Calculated properties

According to r2SCAN, Rh₅Ga₂As [Pbam, orthorhombic] has a mean imaginary part of the interband dielectric function from 800 to 2500 nm of 39.
According to r2SCAN, Ba₂PtAu₆Zn [C2/m, monoclinic] has a mean imaginary part of the interband dielectric function from 800 to 2500 nm of 27.
At the r2SCAN level, Ca₂Ni₃AlAs₄ [P-4m2, tetragonal] shows a mean imaginary part of the interband dielectric function from 800 to 2500 nm of 16.
At the r2SCAN level, Sc2Rh5BeB2 [P4/mbm] shows a mean imaginary part of the interband dielectric function from 800 to 2500 nm of 22.
At the r2SCAN level, Hf₂Au₆Zn [C2/m, monoclinic] shows a mean imaginary part of the interband dielectric function from 800 to 2500 nm of 30.
According to r2SCAN, Pd₂HfSn [Pmmn, orthorhombic] has a mean imaginary part of the interband dielectric function from 800 to 2500 nm of 26.
According to r2SCAN, Ce2Ni3BeSi4 [P-4m2] has a mean imaginary part of the interband dielectric function from 800 to 2500 nm of 35.
According to r2SCAN, YCu₂Ge [Cmcm, orthorhombic] has a mean imaginary part of the interband dielectric function from 800 to 2500 nm of 19.
According to r2SCAN, RhCu₅Au₆ [Immm, orthorhombic] has a mean imaginary part of the interband dielectric function from 800 to 2500 nm of 38.
At the r2SCAN level, Ti₂Ru₄Ga₃ [P-3m1, trigonal] shows a mean imaginary part of the interband dielectric function from 800 to 2500 nm of 19.
According to r2SCAN, YRu₂Al₁₀ [Cmcm, orthorhombic] has a mean imaginary part of the interband dielectric function from 800 to 2500 nm of 32.
According to r2SCAN, Co₇Ni₂ [P-31m, trigonal] has a mean imaginary part of the interband dielectric function from 800 to 2500 nm of 39.
At the r2SCAN level, Hf2MnIr [P4/mmm] shows a mean imaginary part of the interband dielectric function from 800 to 2500 nm of 16.
At the r2SCAN level, Sr₅Pt₂Sn [I4/mcm, tetragonal] shows a mean imaginary part of the interband dielectric function from 800 to 2500 nm of 16.
According to r2SCAN, Ta₂Co₂RuIrZn₂ [P-4m2, tetragonal] has a mean imaginary part of the interband dielectric function from 800 to 2500 nm of 24.
At the r2SCAN level, Pt5Cu4Ga [P4/mmm] shows a mean imaginary part of the interband dielectric function from 800 to 2500 nm of 31.
According to r2SCAN, AuSi [C2/m, monoclinic] has a mean imaginary part of the interband dielectric function from 800 to 2500 nm of 14.
According to r2SCAN, La2Pd2GeAs [P-6m2] has a mean imaginary part of the interband dielectric function from 800 to 2500 nm of 23.
At the r2SCAN level, Pt₉CuSb₂ [P4/mmm, tetragonal] shows a mean imaginary part of the interband dielectric function from 800 to 2500 nm of 41.
At the r2SCAN level, CuAu5In2 [Pbam] shows a mean imaginary part of the interband dielectric function from 800 to 2500 nm of 36.
According to r2SCAN, Hf₃ZnN [C2/m, monoclinic] has a mean imaginary part of the interband dielectric function from 800 to 2500 nm of 31.
At the r2SCAN level, Y2MgCu2 [P4/mbm] shows a mean imaginary part of the interband dielectric function from 800 to 2500 nm of 37.
According to r2SCAN, ScHf₂ [C2/c, monoclinic] has a mean imaginary part of the interband dielectric function from 800 to 2500 nm of 33.
At the r2SCAN level, HfCuSi [Pnma, orthorhombic] shows a mean imaginary part of the interband dielectric function from 800 to 2500 nm of 27.
According to r2SCAN, Sr₂Mg₄InGe₃ [P-4m2, tetragonal] has a mean imaginary part of the interband dielectric function from 800 to 2500 nm of 11.
At the r2SCAN level, CaCoRuP₂ [I-4m2, tetragonal] shows a mean imaginary part of the interband dielectric function from 800 to 2500 nm of 20.
At the r²SCAN+rVV10 level, LaIn₂Sb₂ [Cmcm, orthorhombic] shows a mean imaginary part of the interband dielectric function from 800 to 2500 nm of 36.
According to r²SCAN+rVV10, SrSnSb [P4/nmm, tetragonal] has a mean imaginary part of the interband dielectric function from 800 to 2500 nm of 6.0.
At the r2SCAN level, Ir₆Zn₅Si [Immm, orthorhombic] shows a mean imaginary part of the interband dielectric function from 800 to 2500 nm of 18.
At the r2SCAN level, Hf₄O [Fdd2, orthorhombic] shows a mean imaginary part of the interband dielectric function from 800 to 2500 nm of 29.
At the r2SCAN level, HfVInC [P63mc] shows a mean imaginary part of the interband dielectric function from 800 to 2500 nm of 28.
According to r²SCAN+rVV10, In2Ta3Te6 [R32] has a mean imaginary part of the interband dielectric function from 800 to 2500 nm of 5.6.